KIrO3 (Pn-3): theory against experiment

Density. Measurements give 6.5 g/cm³ (KSbO3 type). Calculations give 6.58 g/cm³ with r2SCAN.